DFT results

Q: What does r²SCAN+U+rVV10 give for Cs3TlMn2Br9 (P-3m1)?
A: The Cs 5p orbital occupancy per atom is 6.0, the centroid of the occupied Cs 5p PDOS (E_F = 0) is -7.35 eV, the Tl 6s orbital occupancy per atom is 1.6, the centroid of the occupied Tl 6s PDOS (E_F = 0) is -4.43 eV, the Tl 6p orbital occupancy per atom is 1.2 and the Mn 3d orbital occupancy per atom is 5.2.

Q: What does r²SCAN+rVV10 give for monoclinic Nb5V3S20 (No. 8)?
A: The elastic stiffness constant C46 is 13.4 GPa.

Q: What does r2SCAN give for K2TiTeO6 (R3)?
A: The average QTAIM charge of K is 0.87 e, the average QTAIM charge of Ti is 2.34 e, the average QTAIM charge of Te is 3.38 e and the average QTAIM charge of O is -1.24 e.

Task: estimate the r2SCAN result for monoclinic Ca2Cu2Ge (No. 15).
Answer: distance between the nearest copper and germanium atoms 2.56 Å and distance between the nearest calcium and copper atoms 2.95 Å

Task: estimate the r²SCAN+rVV10 result for triclinic C12H15N3O (No. 2).
Answer: bulk modulus K 12 GPa

Q: What does r²SCAN+rVV10 give for monoclinic RbZnUTe3 (No. 11)?
A: The total magnetic moment per atom is 0.50 μB/atom.

Q: What does r2SCAN give for rhombohedral InCrSe2 (No. 160)?
A: The optical dielectric constant (real part, 633 nm) is 13 and the imaginary part of the relative permittivity at 633 nm is 11.

Task: estimate the HSE06 result for C12H14CuF3O2 (P-1).
Answer: calculated E_gap 3.45 eV

Q: What does r²SCAN+U+rVV10 shifted to the HSE06 gap give for MnGa2Br4Cl4 (C2/m)?
A: The optical absorption edge at 1 μm⁻¹ (direct transitions only) is 4.81 eV, the calculated E_onset − E_g is 0.58 eV, the optical absorption edge at 10 μm⁻¹ (direct transitions only) is 5.42 eV, the α_direct at λ = 589 nm is 0.00 per μm and the photovoltaic efficiency limit of a 0.5 μm film from direct optical transitions is 0.0 %.

Q: What does r²SCAN+U give for Ba2YFeO5 (Cmc21)?
A: The convex hull distance ΔE_hull is 74 meV per atom and the crystal density is 5.55 g/cm^3.

Q: What does r2SCAN give for hexagonal La3RuGa3Ge2 (No. 189)?
A: The distance between the nearest ruthenium and gallium atoms is 2.72 Å, the distance between the nearest lanthanum and ruthenium atoms is 2.92 Å and the distance between the nearest gallium and germanium atoms is 2.93 Å.

Task: estimate the r²SCAN+U+rVV10 result for WSCl4 (P-1).
Answer: hole effective mass m_h* at 19° from the (100) normal 2.8 m0, valence-band hole effective mass at an angle of 19° to c 6.4 m0 and hole effective mass at 11° from the b axis 11 m0